DFT results

MgSiO3 in C2/m, (100) surface, 12.6 Å film; PBE+D4 (remark: doubtful: it includes the strain energy of another functional's geometry); γ_surf 0.35 J m⁻²
WSSe in P-6m2, neutral Se vacancy, 24-atom cell, from the pure elements; PBE (remark: doubtful: it includes the strain energy of another functional's geometry); defect formation energy 2.45 eV
BaSi6N8 in Imm2; HSE06@PBE; calculated max. energy gap near E_F 4.568 eV; calculated gap between the highest occupied and lowest unoccupied levels 4.568 eV
(110) MnCo2Ni surface in Pmm2, 8.2 Å thin film; PBE; γ_surf 1.99 J m⁻²
Si2CGe in P3m1, N atom occupying a C lattice site (site 2 of 2), 1 of 8 replaced; r²SCAN; cell length a 3.495 Å; lattice constant c 11.61 Å; mean dopant–neighbour distance over the 4 closest atoms 2.093 Å; ΔV/V (per-atom volumes) 0.562 %
TaNb in Pm-3m; SevenNet-l3i5 (machine-learned potential); arithmetic mean of the Voigt and Reuss shear moduli 10.43 GPa; E_VRH 30.73 GPa; elastic tensor component C11 230.6 GPa; elastic tensor component C12 161.9 GPa; elastic tensor component C44 3.29 GPa; Poisson's ratio ν_H in the Hill approximation 0.472
(110) L10-ordered MnGa surface, 5.6 Å thin film; PW91; total magnetic moment per atom 1.20 μB per atom
hcp Ag in P63/mmc, (10-10) surface, 12.3 Å film; PBEsol; avg. NN distance r_NN 2.825 Å; film thickness measured between the outermost atomic centers 10.56 Å; minimum interatomic distance 2.794 Å
(010) SiGe surface in Cm, H-terminated 7.9 Å slab; PBEsol; EA 3.50 eV
(010) GeSi4C surface in Imm2, 7.3 Å thin film; PBEsol; density of states within about 0.2 eV of the Fermi energy 0.203 states/eV per atom
bct indium, substitutional Ga atom, 12.5% Ga doping; LDA (remark: doubtful: the k-mesh, or the interpolation on it, may be too coarse); density of states within about 0.4 eV of the Fermi energy 0.461 states/eV per atom
Ti2TaAlC2 in P63mc; PBEsol; density of states within about 0.4 eV of the Fermi energy 0.326 states/eV per atom
scandium oxysulfide in P63/mmc, neutral Sc vacancy defect, 30-atom supercell; r²SCAN; mean radial shift ⟨Δr⟩ of the defect's first neighbours (negative if inward) 0.207 Å; largest displacement of a host atom 0.229 Å
(110) CaMgGe surface in F-43m, 19.2 Å thin film; PBE; VBM depth below vacuum 3.66 eV
SnGeSb2Te5 in Cm, Cl atom occupying a Te lattice site (site 2 of 5), 1 of 20 replaced; PBE; substitutional energy -1.02 eV
(001) FeB-type zirconium monosilicide surface, 10.6 Å thin film; r²SCAN+rVV10; E_vac − E_F 3.96 eV